Relaxed structures from a DFT study of interstitial O near the interface of Al2O3 on GaN(0001)

They can include metastable forms and reference structures, such as a clean host or a free molecule. Learned potentials proposed many of the starting structures, and made any amorphous part.

A periodic cell (Al52Ga75H4N75O80, charge -2), relaxed in r2SCAN:
286
Lattice="11.4785 0 0 -0.4415 11.47 0 -0.3313 -0.3754 23.6772" pbc="T T T"
N 0.799 10.063 0.042
N 2.524 4.006 0.071
N 7.844 5.533 0.092
N 8.678 2.465 0.212
N 10.96 4.859 0.222
N 4.738 6.278 0.21
N 6.942 8.564 0.187
N 3.898 9.377 0.204
N 6.54 0.169 0.252
N 1.693 7.066 0.27
N 10.033 7.846 0.314
N 9.154 10.89 0.309
N 0.433 1.585 0.354
Ga 10.512 2.975 0.606
Ga 5.178 1.493 0.666
Ga 2.19 2.191 0.731
Ga 7.359 3.753 0.688
Ga 2.535 10.642 0.738
Ga 4.303 4.472 0.759
Ga 1.223 5.251 0.817
Ga 9.574 6.015 0.826
Ga 6.55 6.762 0.809
Ga 3.47 7.589 0.833
Ga 0.337 8.343 0.835
Ga 5.659 9.841 0.844
Ga 10.973 11.294 0.84
Ga 8.299 0.747 0.87
Ga 8.676 9.09 0.896
N 5.188 1.449 2.673
N 2.135 2.211 2.712
N 10.507 2.971 2.718
N 7.384 3.745 2.713
N 4.304 4.496 2.73
N 2.536 10.63 2.718
N 8.285 0.686 2.81
N 1.24 5.266 2.772
N 9.602 6.026 2.793
N 6.518 6.799 2.772
N 3.43 7.572 2.776
N 0.351 8.327 2.783
N 8.714 9.091 2.829
N 5.639 9.864 2.786
N 10.948 11.351 2.789
Ga 0.344 1.706 3.333
Ga 8.744 2.497 3.343
Ga 5.641 3.221 3.342
Ga 6.508 0.195 3.377
Ga 3.438 0.94 3.353
Ga 2.55 3.98 3.379
Ga 10.935 4.732 3.362
Ga 7.835 5.505 3.378
Ga 4.753 6.278 3.369
Ga 1.666 7.042 3.404
Ga 10.053 7.804 3.401
Ga 6.949 8.577 3.42
Ga 3.861 9.365 3.379
Ga 0.795 10.106 3.416
Ga 9.172 10.883 3.416
N 6.51 0.183 5.334
N 3.423 0.931 5.32
N 0.345 1.688 5.322
N 8.733 2.47 5.333
N 5.634 3.224 5.312
N 2.537 3.983 5.344
N 10.938 4.749 5.346
N 7.839 5.518 5.339
N 4.75 6.289 5.33
N 3.861 9.355 5.337
N 1.658 7.041 5.359
N 10.056 7.809 5.36
N 6.958 8.589 5.369
N 0.783 10.098 5.365
N 9.175 10.877 5.37
Ga 4.31 4.498 5.937
Ga 11.386 -0.085 5.988
Ga 8.283 0.686 5.963
Ga 5.181 1.448 5.957
Ga 2.094 2.196 5.972
Ga 10.503 2.96 5.965
Ga 7.403 3.733 5.955
Ga 1.213 5.257 5.988
Ga 9.608 6.019 5.966
Ga 6.523 6.795 5.961
Ga 3.424 7.565 5.959
Ga 0.337 8.316 5.996
Ga 8.739 9.089 5.986
Ga 5.628 9.872 5.966
Ga 2.539 10.626 5.981
N -0.084 -0.104 7.95
N 8.283 0.666 7.924
N 5.166 1.449 7.906
N 2.087 2.195 7.942
N 10.509 2.948 7.94
N 7.404 3.735 7.916
N 4.307 4.509 7.884
N 9.599 6.015 7.925
N 6.531 6.813 7.91
N 3.417 7.57 7.912
N 8.754 9.084 7.939
N 5.623 9.882 7.916
N 2.524 10.623 7.93
N 1.206 5.256 7.967
N 0.337 8.305 7.952
Ga 8.731 2.448 8.544
Ga 5.625 3.23 8.514
Ga 2.561 3.976 8.539
Ga 4.76 6.297 8.498
Ga 6.966 8.616 8.526
Ga 3.856 9.361 8.542
Ga 6.502 0.203 8.562
Ga 3.414 0.925 8.579
Ga 0.333 1.662 8.62
Ga 10.894 4.741 8.581
Ga 7.835 5.525 8.563
Ga 1.667 7.049 8.582
Ga 10.056 7.78 8.592
Ga 0.779 10.077 8.612
Ga 9.185 10.875 8.579
N 5.615 3.248 10.444
N 4.77 6.316 10.421
N 6.47 0.256 10.51
N 3.388 0.914 10.532
N 8.731 2.447 10.485
N 2.591 3.973 10.499
N 7.804 5.531 10.529
N 10.057 7.746 10.544
N 6.97 8.669 10.458
N 3.844 9.374 10.478
N 9.204 10.879 10.525
N 0.324 1.623 10.614
N 10.864 4.736 10.557
N 1.689 7.022 10.566
N 0.789 10.008 10.572
Ga 7.382 3.714 11.049
Ga 1.212 5.208 11.009
Ga 4.363 4.554 11.078
Ga 6.5 6.87 11.08
Ga 3.479 7.59 11.085
Ga 8.759 9.103 11.098
Ga 5.615 9.931 11.077
Ga 8.269 0.663 11.181
Ga 5.122 1.517 11.178
Ga 2.104 2.201 11.164
Ga 10.466 2.921 11.153
Ga 2.523 10.6 11.203
Ga 9.528 6.014 11.288
Ga 0.326 8.229 11.261
Ga -0.523 11.256 11.297
H 8.295 0.583 12.71
O 1.084 5.011 12.837
O 6.574 7.389 12.841
O 7.298 3.35 12.865
O 4.766 4.783 12.925
O 3.888 7.542 12.88
O 9.056 8.95 12.919
O 5.303 10.043 12.884
O 4.72 1.953 12.959
O 1.834 2.425 12.985
O 10.393 2.997 13.087
O 9.04 6.121 13.143
O -0.263 10.666 13.078
O 2.528 10.807 13.075
O 0.211 7.822 13.151
Al 8.134 7.659 13.679
Al 5.601 3.304 13.762
Al 0.534 3.557 13.792
Al 5.293 8.432 13.814
Al 8.712 2.91 13.897
Al 4.045 6.102 13.899
Al 0.831 6.36 13.947
Al 4.115 10.949 13.979
Al 10.55 9.175 14.084
Al 1.111 11.079 14.302
Al 2.91 2.335 14.418
O 8.651 1.319 14.717
O 2.442 6.196 14.722
O 6.955 8.646 14.839
O -0.26 5.228 14.873
Al 9.364 5.743 14.94
O 5.557 0.501 15.015
O 4.144 3.536 14.993
O 4.253 9.457 14.979
O 0.433 0.755 15.139
O 5.072 6.89 15.061
O 9.634 7.649 15.086
O 3.11 0.685 15.159
O 6.684 2.975 15.21
O 8.967 4.035 15.175
O 0.688 9.56 15.216
O 9.434 10.266 15.204
Al 10.16 0.524 15.344
O 1.445 3.083 15.284
Al 7.047 1.176 15.6
O 7.515 5.959 15.626
Al 7.96 9.653 15.935
Al 6.499 7.339 16.125
Al 7.453 4.239 16.278
Al 4.527 0.864 16.528
Al 2.455 6.542 16.458
Al 0.668 2.002 16.59
O 7.251 11.098 16.551
O 10.331 1.593 16.727
Al 4.288 3.952 16.713
Al -0.129 5.181 16.708
Al 4.092 9.198 16.672
O 0.741 6.701 16.784
O 2.641 8.24 16.815
O 9.72 5.87 16.921
Al 0.944 8.965 16.874
Al 9.592 7.643 17.044
O 7.941 8.269 17.053
O 6.185 1.456 17.217
O 3.836 2.361 17.343
O 5.886 4.523 17.31
O 5.34 8.084 17.346
O 0.178 3.631 17.445
O 3.189 5.233 17.353
O 10.72 8.945 17.424
O 4.006 10.779 17.474
O 8.505 3.856 17.764
O 1.46 1.278 17.995
Al 9.557 2.484 18.003
Al 7.175 0.366 18.088
O 1.534 9.809 18.442
O 8.549 1.188 18.697
Al 9.045 5.406 18.702
O 9.682 7.26 18.99
Al 1.514 -0.043 19.143
Al 3.481 2.36 19.096
Al 5.909 4.685 19.129
Al 5.069 7.696 19.057
Al 10.238 9.3 19.126
O 10.757 5.035 19.247
Al 0.375 3.545 19.337
O 2.248 3.666 19.285
O 4.636 6.02 19.347
O 8.64 10.079 19.273
O 5.91 10.837 19.278
O -0.651 11.013 19.339
O 10.614 2.253 19.427
Al 2.922 5.352 19.371
O 1.668 6.657 19.418
O 3.74 8.827 19.419
Al 4.101 10.662 19.377
O 3.404 0.608 19.586
O 7.473 5.362 19.602
Al 9.884 0.548 19.703
O 4.966 3.265 19.701
Al 1.929 8.455 19.651
Al -0.215 6.661 19.87
Al 7.109 9.722 19.909
O 6.457 8.139 19.961
O 0.105 8.509 20.083
O 1.601 -0.303 21.115
O 0.668 3.904 21.157
O 9.168 0.49 21.312
O 3.091 5.173 21.285
O 3.977 10.628 21.331
O 6.904 2.193 21.422
O 3.432 2.31 21.487
O 8.862 4.122 21.475
O 2.034 8.64 21.474
Al 5.384 2.976 21.591
O 5.808 4.842 21.566
O 10.765 6.295 21.55
Al 3.159 0.474 21.663
Al 7.568 5.242 21.653
O 7.992 6.991 21.748
O 7.209 9.758 21.677
Al 2.269 3.688 21.848
O 4.808 7.657 21.767
O 10.014 9.245 21.753
Al 0.458 9.587 21.757
Al 6.6 8.098 21.917
Al 8.597 2.222 21.951
Al 10.578 4.22 22.001
Al 4.477 5.921 22.034
Al 3.646 9.017 22.025
Al 9.641 7.49 22.155
Al 8.749 10.455 22.163
O 10.36 2.461 22.256
H 6.272 -0.232 22.91
H 1.331 6.698 22.926
H -0.031 1.305 23.011
N 3.119 0.521 23.645
N 5.257 2.885 23.66

A periodic cell (Al52Ga75H4N75O80, charge +1, net moment 1 μB), relaxed in r2SCAN:
286
Lattice="11.4785 0 0 -0.4415 11.47 0 -0.3313 -0.3754 23.6772" pbc="T T T"
N 0.797 10.114 0.023
N 8.756 2.402 0.087
N 2.524 4.013 0.062
N 10.931 4.799 0.118
N 6.528 0.202 0.224
N 0.321 1.709 0.187
N 4.754 6.267 0.167
N 1.671 7.07 0.248
N 6.949 8.617 0.166
N 3.898 9.37 0.184
N 10.085 7.892 0.301
N 9.166 10.878 0.269
N 7.958 5.929 0.501
Ga 5.098 1.458 0.673
Ga 2.145 2.205 0.697
Ga 7.261 3.441 0.695
Ga 2.536 10.635 0.741
Ga 10.462 3.017 0.784
Ga 4.3 4.47 0.761
Ga 1.237 5.24 0.795
Ga 3.455 7.585 0.817
Ga 0.373 8.412 0.842
Ga 5.644 9.882 0.832
Ga 10.968 11.354 0.794
Ga 8.313 0.684 0.85
Ga 6.384 6.954 0.931
Ga 8.689 9.103 0.909
Ga 9.817 6.123 0.959
N 7.393 3.751 2.632
N 5.177 1.462 2.66
N 2.107 2.218 2.667
N 10.497 2.994 2.727
N 4.302 4.512 2.718
N 1.226 5.276 2.738
N 2.539 10.639 2.705
N 10.95 11.391 2.735
N 8.284 0.707 2.773
N 6.491 6.844 2.834
N 3.428 7.578 2.753
N 0.356 8.356 2.775
N 8.719 9.108 2.826
N 5.64 9.883 2.767
N 9.657 6.053 2.853
Ga 3.424 0.952 3.35
Ga 5.626 3.235 3.342
Ga 6.5 0.21 3.379
Ga 0.352 1.71 3.364
Ga 8.729 2.497 3.38
Ga 2.544 3.987 3.369
Ga 10.965 4.75 3.44
Ga 7.84 5.532 3.357
Ga 4.726 6.288 3.413
Ga 1.665 7.059 3.404
Ga 3.862 9.374 3.382
Ga 0.798 10.137 3.414
Ga 9.181 10.906 3.415
Ga 10.072 7.857 3.454
Ga 6.951 8.627 3.464
N 6.513 0.198 5.321
N 3.421 0.949 5.303
N 0.342 1.704 5.316
N 8.733 2.485 5.325
N 5.643 3.239 5.29
N 2.537 3.994 5.322
N 7.844 5.527 5.306
N 4.745 6.3 5.344
N 1.657 7.053 5.346
N 3.863 9.368 5.328
N 10.946 4.755 5.371
N 10.06 7.833 5.38
N 6.964 8.614 5.386
N 0.781 10.119 5.35
N 9.18 10.899 5.354
Ga 4.31 4.505 5.944
Ga 11.388 -0.072 6.003
Ga 8.281 0.695 5.977
Ga 5.182 1.461 5.956
Ga 2.098 2.21 5.981
Ga 10.505 2.967 5.995
Ga 7.403 3.752 5.965
Ga 1.228 5.272 6.009
Ga 9.607 6.035 5.979
Ga 6.527 6.809 5.963
Ga 3.421 7.583 5.973
Ga 0.349 8.336 6.011
Ga 8.743 9.116 6.011
Ga 5.624 9.891 5.984
Ga 2.541 10.642 5.983
N 8.286 0.678 7.923
N 5.171 1.459 7.896
N 2.091 2.205 7.935
N 10.512 2.956 7.945
N 7.409 3.747 7.908
N 4.313 4.515 7.878
N 9.601 6.027 7.923
N 6.539 6.822 7.902
N 3.421 7.582 7.911
N 8.76 9.103 7.947
N 5.625 9.895 7.922
N 2.527 10.634 7.925
N -0.081 -0.091 7.951
N 1.216 5.267 7.969
N 0.346 8.318 7.954
Ga 5.631 3.237 8.518
Ga 2.57 3.982 8.545
Ga 4.765 6.308 8.495
Ga 6.971 8.626 8.531
Ga 6.505 0.215 8.574
Ga 3.42 0.935 8.582
Ga 0.342 1.672 8.63
Ga 8.732 2.459 8.553
Ga 10.9 4.754 8.585
Ga 7.838 5.536 8.569
Ga 1.675 7.063 8.591
Ga 10.062 7.794 8.596
Ga 3.858 9.372 8.551
Ga 0.784 10.091 8.621
Ga 9.189 10.892 8.597
N 5.626 3.25 10.443
N 4.778 6.326 10.413
N 6.477 0.264 10.521
N 3.395 0.921 10.532
N 8.738 2.457 10.485
N 2.601 3.976 10.497
N 7.809 5.536 10.527
N 10.064 7.756 10.543
N 6.981 8.673 10.459
N 3.851 9.379 10.482
N 9.21 10.894 10.538
N 0.336 1.633 10.614
N 10.874 4.746 10.555
N 1.697 7.031 10.567
N 0.793 10.021 10.578
Ga 1.225 5.215 11
Ga 10.476 2.93 11.143
Ga 7.389 3.721 11.053
Ga 4.375 4.563 11.067
Ga 6.505 6.873 11.079
Ga 3.489 7.593 11.091
Ga 8.768 9.114 11.099
Ga 5.625 9.932 11.073
Ga 8.274 0.677 11.191
Ga 5.124 1.525 11.185
Ga 2.114 2.209 11.169
Ga 2.531 10.607 11.202
Ga 9.534 6.022 11.274
Ga 0.335 8.237 11.253
Ga -0.514 11.272 11.307
H 8.312 0.625 12.724
O 1.121 5.01 12.827
O 6.581 7.387 12.843
O 7.316 3.34 12.87
O 4.81 4.795 12.899
O 3.896 7.521 12.889
O 9.075 8.963 12.925
O 5.326 10.019 12.883
O 4.711 1.969 12.97
O 1.837 2.418 12.998
O 10.416 2.99 13.08
O 9.036 6.129 13.129
O -0.25 10.7 13.101
O 2.549 10.806 13.076
O 0.224 7.836 13.15
Al 5.617 3.319 13.741
Al 8.143 7.67 13.661
Al 0.552 3.559 13.773
Al 5.299 8.408 13.805
Al 8.745 2.89 13.875
Al 4.059 6.074 13.901
Al 0.86 6.369 13.919
Al 4.143 10.917 13.956
Al 10.575 9.187 14.069
Al 1.144 11.092 14.306
Al 2.935 2.35 14.41
O 2.454 6.188 14.73
O 8.686 1.328 14.76
O -0.259 5.231 14.825
Al 9.367 5.73 14.895
O 6.969 8.628 14.852
O 5.579 0.471 14.997
O 4.138 3.603 14.959
O 4.257 9.435 14.976
O 5.081 6.864 15.079
O 9.646 7.623 15.09
O 0.47 0.745 15.203
O 3.117 0.694 15.161
O 6.662 2.967 15.217
O 8.972 4.026 15.155
O 0.722 9.566 15.22
O 9.459 10.247 15.223
O 1.435 3.103 15.305
Al 10.188 0.502 15.367
Al 7.055 1.174 15.589
O 7.545 5.953 15.671
Al 7.969 9.649 15.93
Al 6.509 7.328 16.124
Al 7.459 4.222 16.257
Al 4.536 0.837 16.48
Al 2.475 6.511 16.463
Al 0.681 2.005 16.606
Al -0.091 5.131 16.619
O 7.267 11.092 16.563
Al 4.314 3.951 16.682
Al 4.104 9.179 16.662
O 10.368 1.501 16.811
O 0.77 6.631 16.808
O 9.775 5.837 16.942
O 2.656 8.21 16.855
Al 0.978 8.969 16.863
Al 9.61 7.62 16.99
O 7.973 8.287 17.082
O 6.166 1.442 17.21
O 3.81 2.35 17.234
O 5.893 4.514 17.319
O 3.185 5.188 17.387
O 5.359 8.081 17.36
O 10.758 8.892 17.425
O 0.118 3.619 17.477
O 4.006 10.765 17.471
O 8.522 3.816 17.732
Al 9.53 2.433 18.007
Al 7.141 0.346 18.077
O 1.546 1.403 18.12
O 1.553 9.812 18.449
Al 9.089 5.36 18.624
O 8.495 1.167 18.752
Al 3.236 2.283 18.9
O 9.68 7.212 19.006
Al 5.829 4.63 19.125
Al 5.074 7.678 19.057
Al 10.276 9.301 19.094
Al 1.543 -0.054 19.171
Al 0.311 3.478 19.35
Al 2.904 5.318 19.346
O 5.923 10.771 19.268
O -0.623 11.019 19.269
O 2.135 3.669 19.371
O 10.712 4.965 19.423
O 4.613 6.015 19.365
O 1.649 6.636 19.435
O 8.692 10.111 19.37
Al 4.104 10.65 19.364
O 10.572 2.198 19.454
O 3.756 8.812 19.452
O 3.392 0.585 19.598
O 4.779 3.241 19.614
O 7.509 5.212 19.573
Al 1.942 8.438 19.642
Al 9.877 0.494 19.661
Al -0.214 6.67 19.817
Al 7.126 9.645 19.859
O 6.512 8.046 19.952
O 0.106 8.502 20.079
O 1.571 -0.303 21.116
O 6.742 2.143 21.336
O 0.523 3.615 21.307
O 3.036 5.145 21.297
O 3.98 10.627 21.337
O 9.332 0.613 21.395
O 9.001 3.815 21.444
O 5.772 4.774 21.402
Al 7.594 5.036 21.372
O 3.398 2.28 21.546
Al 5.202 2.932 21.467
O 2.035 8.629 21.47
O 10.765 6.305 21.556
O 7.257 9.709 21.635
Al 3.147 0.451 21.654
O 10.015 9.224 21.746
Al 0.469 9.574 21.75
Al 2.228 3.641 21.834
O 7.984 6.792 21.804
O 4.829 7.631 21.755
Al 8.368 2.116 21.861
Al 10.6 4.511 21.894
Al 6.625 8.031 21.898
Al 4.477 5.888 21.968
Al 3.661 9.001 21.998
Al 8.771 10.456 22.124
Al 9.605 7.493 22.152
H -0.033 1.315 22.843
H 6.224 -0.214 22.88
H 1.337 6.727 22.904
O 7.428 4.586 23.259
N 3.058 0.509 23.638
N 5.196 2.831 23.636

A periodic cell (Al52Ga75H4N75O80, charge -1, net moment 1 μB), relaxed in r2SCAN:
286
Lattice="11.4785 0 0 -0.4415 11.47 0 -0.3313 -0.3754 23.6772" pbc="T T T"
N 5.545 3.203 0.014
N 0.73 9.955 0.011
N 2.487 3.954 0.069
N 0.287 1.594 0.199
N 8.641 2.324 0.178
N 10.875 4.63 0.16
N 4.734 6.225 0.171
N 6.88 8.554 0.23
N 3.841 9.313 0.191
N 6.468 0.116 0.272
N 1.636 6.957 0.3
N 9.993 7.727 0.29
N 9.116 10.798 0.296
N 7.803 5.436 0.456
Ga 5.095 1.436 0.673
Ga 2.112 2.138 0.679
Ga 7.278 3.595 0.744
Ga 2.462 10.568 0.695
Ga 10.395 2.865 0.809
Ga 4.266 4.432 0.753
Ga 1.165 5.143 0.797
Ga 3.421 7.512 0.796
Ga 0.283 8.254 0.844
Ga 10.937 11.227 0.776
Ga 8.24 0.598 0.9
Ga 9.619 5.942 0.862
Ga 6.462 6.781 0.853
Ga 8.651 8.991 0.882
Ga 5.579 9.799 0.876
N 5.137 1.397 2.683
N 2.066 2.15 2.67
N 7.351 3.666 2.736
N 4.259 4.45 2.729
N 2.486 10.57 2.693
N 10.913 11.307 2.738
N 8.24 0.614 2.823
N 10.449 2.891 2.756
N 1.174 5.192 2.753
N 9.585 5.95 2.81
N 6.477 6.751 2.803
N 3.389 7.51 2.754
N 0.304 8.266 2.79
N 8.684 9.025 2.824
N 5.587 9.812 2.809
Ga 3.381 0.879 3.335
Ga 6.449 0.14 3.398
Ga 0.319 1.624 3.363
Ga 8.683 2.407 3.406
Ga 5.577 3.167 3.356
Ga 2.503 3.918 3.365
Ga 10.906 4.669 3.414
Ga 7.798 5.45 3.389
Ga 4.703 6.229 3.385
Ga 1.627 6.979 3.389
Ga 10.019 7.751 3.42
Ga 6.914 8.54 3.435
Ga 3.804 9.306 3.377
Ga 0.755 10.051 3.4
Ga 9.147 10.814 3.412
N 6.477 0.142 5.346
N 3.386 0.89 5.306
N 0.314 1.641 5.327
N 5.604 3.183 5.317
N 2.505 3.936 5.33
N 7.812 5.471 5.341
N 4.719 6.248 5.337
N 1.628 6.991 5.346
N 3.823 9.312 5.335
N 8.702 2.42 5.359
N 10.908 4.694 5.365
N 10.025 7.76 5.369
N 6.93 8.552 5.377
N 0.749 10.056 5.351
N 9.151 10.833 5.364
Ga 4.277 4.458 5.943
Ga 8.252 0.63 5.983
Ga 5.144 1.406 5.963
Ga 2.07 2.154 5.98
Ga 10.476 2.91 5.996
Ga 7.37 3.693 5.975
Ga 1.192 5.213 5.998
Ga 9.578 5.974 5.986
Ga 6.495 6.756 5.967
Ga 3.39 7.526 5.963
Ga 0.314 8.273 5.995
Ga 8.712 9.048 5.997
Ga 5.591 9.83 5.975
Ga 2.506 10.587 5.981
Ga 10.917 11.336 6.001
N 8.263 0.635 7.935
N 5.145 1.421 7.909
N 2.07 2.167 7.943
N 7.388 3.706 7.926
N 4.29 4.481 7.886
N 9.583 5.984 7.934
N 6.516 6.784 7.91
N 3.399 7.543 7.911
N 0.323 8.277 7.949
N 8.739 9.057 7.944
N 5.602 9.854 7.922
N 2.505 10.598 7.93
N 10.493 2.917 7.955
N 1.192 5.227 7.969
N -0.543 11.339 7.956
Ga 5.607 3.202 8.522
Ga 4.744 6.274 8.5
Ga 6.949 8.59 8.531
Ga 3.836 9.334 8.55
Ga 6.48 0.176 8.576
Ga 3.397 0.899 8.591
Ga 0.322 1.634 8.633
Ga 8.715 2.417 8.56
Ga 2.547 3.948 8.55
Ga 10.883 4.715 8.595
Ga 7.817 5.5 8.575
Ga 1.654 7.024 8.587
Ga 10.043 7.754 8.596
Ga 0.764 10.049 8.62
Ga 9.168 10.848 8.592
N 5.614 3.233 10.45
N 4.767 6.309 10.419
N 6.459 0.246 10.525
N 3.383 0.905 10.543
N 8.731 2.43 10.497
N 2.589 3.959 10.506
N 7.799 5.519 10.536
N 10.054 7.733 10.544
N 6.966 8.656 10.46
N 3.837 9.359 10.484
N 9.197 10.871 10.533
N 0.325 1.614 10.62
N 10.867 4.725 10.569
N 1.687 7.011 10.566
N 0.783 9.997 10.58
Ga 1.216 5.2 11.02
Ga 7.383 3.701 11.051
Ga 4.365 4.547 11.078
Ga 6.496 6.858 11.093
Ga 3.478 7.575 11.099
Ga 8.757 9.093 11.098
Ga 5.609 9.915 11.082
Ga 8.26 0.649 11.2
Ga 5.11 1.514 11.199
Ga 2.101 2.193 11.183
Ga 10.47 2.911 11.161
Ga 2.522 10.588 11.212
Ga 9.526 6.005 11.289
Ga 0.326 8.215 11.26
Ga -0.527 11.254 11.299
H 8.285 0.575 12.732
O 6.596 7.403 12.845
O 7.329 3.352 12.87
O 4.822 4.815 12.899
O 1.14 5.032 12.852
O 3.899 7.528 12.892
O 9.086 8.966 12.916
O 5.31 10.03 12.89
O 4.703 2.013 12.976
O 1.839 2.429 13.009
O 10.426 3.014 13.092
O 9.055 6.137 13.141
O -0.249 10.728 13.09
O 2.555 10.826 13.079
O 0.241 7.844 13.156
Al 8.157 7.68 13.676
Al 5.637 3.349 13.756
Al 0.562 3.586 13.808
Al 5.304 8.423 13.823
Al 8.754 2.933 13.897
Al 4.068 6.086 13.92
Al 0.877 6.387 13.96
Al 4.142 10.941 13.992
Al 10.583 9.208 14.073
Al 1.145 11.137 14.287
Al 2.966 2.38 14.411
O 8.711 1.36 14.748
O 2.474 6.22 14.762
O 6.984 8.662 14.846
O -0.234 5.239 14.856
Al 9.397 5.768 14.925
O 5.614 0.514 14.99
O 4.166 3.647 14.968
O 4.276 9.456 14.999
O 5.114 6.887 15.061
O 9.677 7.666 15.078
O 3.158 0.722 15.152
O 0.484 0.777 15.211
O 6.707 3.013 15.216
O 9.006 4.06 15.174
O 0.733 9.614 15.184
O 9.464 10.286 15.194
O 1.476 3.118 15.314
Al 10.201 0.536 15.388
Al 7.09 1.21 15.594
O 7.567 5.989 15.634
Al 7.987 9.682 15.929
Al 6.535 7.356 16.125
Al 7.506 4.269 16.283
Al 4.584 0.892 16.501
Al 2.469 6.572 16.503
Al 0.706 2.038 16.631
O 7.315 11.14 16.565
Al 4.343 4.016 16.695
Al -0.095 5.172 16.684
Al 4.119 9.22 16.7
O 10.382 1.536 16.822
O 0.769 6.659 16.808
O 2.637 8.285 16.847
O 9.773 5.906 16.929
Al 0.995 9.139 16.859
Al 9.659 7.685 17.007
O 7.999 8.311 17.062
O 6.223 1.494 17.204
O 3.862 2.413 17.25
O 5.937 4.563 17.316
O 5.369 8.077 17.344
O 3.243 5.267 17.403
O 10.76 9.01 17.369
O 0.119 3.627 17.466
O 4.081 10.823 17.45
O 8.588 3.9 17.753
Al 9.58 2.506 18.024
Al 7.197 0.399 18.089
O 1.583 1.496 18.147
O 1.619 10.003 18.356
Al 9.191 5.482 18.679
O 8.519 1.261 18.774
Al 3.3 2.35 18.933
O 9.742 7.308 19.004
Al 5.908 4.672 19.124
Al 5.103 7.722 19.063
Al 10.257 9.426 19.051
Al 1.518 0.047 19.221
O -0.665 11.145 19.18
O 10.925 5.148 19.299
O 5.955 10.846 19.262
Al 0.36 3.568 19.359
O 2.181 3.747 19.388
Al 2.958 5.401 19.398
O 4.698 6.042 19.425
O 1.779 6.774 19.402
O 3.807 8.902 19.356
O 8.659 10.183 19.352
Al 4.157 10.736 19.376
O 10.579 2.315 19.501
O 7.563 5.288 19.548
O 3.523 0.683 19.577
Al 2.006 8.602 19.555
Al 9.873 0.585 19.721
O 4.86 3.314 19.655
Al -0.079 6.827 19.879
O 0.182 8.702 19.868
Al 7.116 9.719 19.907
O 6.51 8.128 19.951
O 1.584 -0.112 21.036
O 0.482 3.666 21.314
O 3.1 5.146 21.316
Al 7.814 5.165 21.327
O 3.991 10.638 21.339
O 9.284 0.56 21.438
O 6.497 1.743 21.423
O 9.596 5.616 21.431
O 2.072 8.721 21.372
Al 5.22 2.906 21.521
Al 3.143 0.478 21.627
O 3.405 2.324 21.56
O 8.713 3.469 21.585
O 5.959 4.726 21.578
O -0.081 7.18 21.684
O 4.787 7.643 21.746
O 9.879 9.142 21.671
O 7.15 9.795 21.682
Al 2.211 3.663 21.837
Al 0.316 9.025 21.751
O 7.763 6.901 21.912
Al 6.537 8.117 21.949
Al 8.112 1.873 21.963
Al 10.365 4.153 21.962
Al 4.571 5.862 21.977
Al 3.638 9.024 22.009
Al 9.61 7.283 22.083
Al 8.742 10.386 22.143
H 6.174 -0.285 22.927
H -0.053 1.18 22.853
H 1.194 6.627 22.956
N 3.043 0.466 23.644
